First-principles data

crystal & symmetry & theory & K0 [GPa] \\
\hline
ZrHfK2O6 & Cm & HSE & 110 \\
IrCoY7Te2 & Cm & MACE-MPA-0 (machine-learned potential) & 65 \\
Mo2NbTiN4 & P-6m2 & MACE-MPA-0 (machine-learned potential) & 356 \\
AlKSeTe & I212121 & r²SCAN & 25 \\
Zn2HgS3 & Pmm2 & SevenNet-0+D3(BJ) (machine-learned potential) & 68 \\
Zr4Mg5 & I4/mmm & HSE & 61 \\
In3Bi3TeSe5 & Cm & r²SCAN & 23 \\
GaIrSc & Pnma & GGA-PBEsol & 146 \\
Cs2NbSeCl5 & I4mm & PET-OMAD-S+D3(BJ) (machine-learned potential) & 18 \\
Rh3CaGe2 & P6/mmm & PET-OMAD-S (machine-learned potential) & 145 \\
Si6CSn2Ge3 & C2 & SevenNet-0 (machine-learned potential) & 74 \\
InScZn2K2Cl12 & C2 & PET-MAD-S 1.6 (machine-learned potential) & 20 \\
Ag2ThBa2Se5 & C2/m & GGA-PBEsol & 43 \\
GaAuCa & Imm2 & PET-OMat-S (machine-learned potential) & 59 \\
GaAu2BaGe & I-4m2 & HSE & 64 \\
Al3BP3As & Pmm2 & GGA-PBEsol & 95 \\
ScZrCoZn & F-43m & HSE & 122 \\
Ru2ZrGe2 & I4/mmm & MACE-MPA-0 (machine-learned potential) & 159 \\
IrRh2In3 & Cmmm & PET-OMat-S (machine-learned potential) & 154 \\
Ga2InNAs2 & Imm2 & PET-OMat-S (machine-learned potential) & 73 \\
SnAu6In2Sr4Ge7 & I-42m & PET-OMAD-S (machine-learned potential) & 71 \\
Co4TiZr3Ge4 & Cm & PET-OMat-S (machine-learned potential) & 141 \\
AuZnAg2Rh2Y6Mg6 & P-6 & PET-MAD-S 1.6 (machine-learned potential) & 61 \\
PdP2S6 & C2 & rVV10 & 29 \\